Simulation summary

r2SCAN molecular dynamics gives the recoil ejection of AsCl from the surface of initially bare GaAs(110), then modified (added Cl: 1.5 per nm²) (kick along the outward normal to the group AsCl as a whole, which has 3 As-Ga bonds to the surface and whose As lies 1.99 Å below the highest atom, 1.35 nm² cell at 0 K, one trajectory after a recoil of 6.19 eV) a restoring force on the AsCl group at t = 201.25 fs of 0.53 eV/Å and a restoring force on the AsCl group at t = 277.16 fs of 0.08 eV/Å.